DFT results

[LAK on r²SCAN geometries] amorphous In-Zn oxide (In:Zn = 1:2), In atom (bonded to 5 O; 2.92 Å from the defect) at interstitial H (charge +1; as a hydroxyl; nearest metals Zn at 2.5 Å, Zn at 2.5 Å, In at 2.7 Å, In at 2.9 Å and Zn at 3.1 Å) (remark: such values missed their lab check, which had only other elements; a learned potential made the glass; includes a lasting rearrangement of the glass; the sign means little, as η is near 1): ¹¹⁵In NQCC (C_Q) = 82 MHz
[r2SCAN] amorphous InGaZnO4 of low density (4.75 g/cm³), In atom (bonded to 3 O and 1 H; to 4 O without the defect; 1.96 Å from the defect) at an O vacancy holding one H (charge -1; as H on metal; the missing O was bonded to 2 In and 1 Ga; nearest metals Ga at 1.9 Å, In at 2.0 Å, In at 3.1 Å, Zn at 3.1 Å and In at 3.8 Å) (remark: such values missed their lab check, which had only other elements; a learned potential made the glass; it may ionize in a larger cell; metals trap two of the electrons, and in HSE06 such forms are almost never as stable as charge +1): ¹¹⁵In NQCC (C_Q) = 325 MHz, electric field gradient asymmetry parameter = 0.84